Calculated properties

With r²SCAN, we obtain for the (001) surface plane of Tl2Cu2SnS4 (space group Ibam) an ionisation energy of 3.84 eV.

Calculations on rubidium rhodizonate (space group C2/m) with r2SCAN+rVV10 yield a total magnetic moment per atom of 0.00 Bohr magnetons per atom.

Calculations on Eu7Er8YTe16 (space group R-3m) with r2SCAN+rVV10 yield a shear modulus μ of 32 GPa and a Young's modulus of 81 GPa.

Calculations on MnZn2 (space group I41/amd) with r²SCAN yield a volume per atom of 13.9 Å^3/atom.

With r²SCAN, we obtain for the (221) surface plane of B2 NiGa (no spin) a specific surface energy of 1.42 J m⁻².

Calculations on Sc4SeS4 (space group C2/m) with r2SCAN+rVV10 yield a shear modulus μ of 51 GPa and a Young's modulus of 124 GPa.

With r²SCAN, we obtain for Dy3Cd5 (space group Cmmm) a shear modulus μ of 28 GPa and a Young's modulus of 73 GPa.

With GGA-PBEsol, we obtain for the (11-26) surface plane of Zr4O (space group R-3) a work function φ of 3.75 eV.

With r2SCAN+rVV10, we obtain for CdIn4Sb4S (space group R3m) a total magnetic moment per atom of 0.00 Bohr magnetons per atom.

Calculations on Ag24FeP23S24 (space group Cm) with r²SCAN yield a B0 of 57 GPa.

Calculations on the (100) surface of Mg3Zn3Ga8 (space group Immm) with r²SCAN yield a specific surface energy of 0.73 J m⁻².

Calculations on ordered ZnSe0.8S0.2 (space group I-4) with r2SCAN+rVV10 yield a ΔEf of -0.85 eV/atom.

With r²SCAN, we obtain for the (111) surface of ReSi (space group P4/nmm) a work function φ of 4.94 eV.

With r²SCAN, we obtain for lanthanum silver oxysulfide (space group P4/nmm) a hydrogenic donor binding energy of 10.3 meV, an effective donor Bohr radius aD of 27.6 angstrom and a static permittivity εs in the screened Coulomb potential of a point charge of 25.4.

Calculations on the (02-21) surface of Sm2Co15Ga2 (space group R-3m) with r²SCAN yield a specific surface energy of 2.02 J m⁻².

With r²SCAN, we obtain for Y2SiS (space group Cmcm) a total magnetic moment per atom of 0.00 Bohr magnetons per atom.

With GGA-PBEsol, we obtain for the (01-12) surface of Sc3SbTe2 (space group R-3m) a specific surface energy of 0.72 J m⁻².

With r²SCAN, we obtain for the (100) surface of Ir2Ge5 (space group C2/c) a r2SCAN molecular adsorption energy of H2O of -0.21 eV.

With HSE, we obtain for Cu2InBS4 (space group I-4) a hole Fermi surface complexity factor (HSE06) of 4.4, a HSE06 hole effective mass along the lightest direction of 1.18 m_e, a mh* in the heaviest direction (HSE06) of 1.52 m_e, a smallest HSE06-calculated vertical energy distance from the hole band to the next band near the VB edge of 0.01 eV, an assured HSE06 complexity factor for holes of 2.4 and an assured DOS mass md* for holes from HSE06 of 2.21 m_e.

Calculations on Zr2VAl3 (space group R-3m) with r²SCAN yield a ρ_calc of 4.86 g/cm^3, an energy relative to competing phases of -28 meV atom⁻¹, a cohesive energy of the solid of 5.00 eV/atom and an electronic density of states at the Fermi level N(EF) of 0.22 per eV per atom.

With r²SCAN, we obtain for YIrSi3 (space group I4mm) an elongation of the crystal's equilibrium form of 1.2, a flatness of the Wulff construction of 1, an area fraction of the dominant facet family in the Wulff shape of 23 %, an area-weighted mean surface energy from the Wulff construction of 1.43 J m⁻², an E_form (5 nm NP) of -0.638 eV/atom and a degree of sphericity of the equilibrium crystal habit of 0.96.

With r2SCAN+rVV10, we obtain for PdZnIn (space group Pnma) a ΔEf of -0.43 eV/atom.

With r²SCAN, we obtain for TbPt2CuGa2 (space group Cmmm) a shear modulus μ of 52 GPa and a Young's modulus of 141 GPa.

Calculations on ZrNbAl6 (space group P4/mmm) (ion: H, by: interstitial, directions: 1) with a learned potential (on structures that it relaxed and DFT didn't) yield a hydrogen interstitial migration energy along the most favorable pathway (machine-learning potential) of 0.31 eV.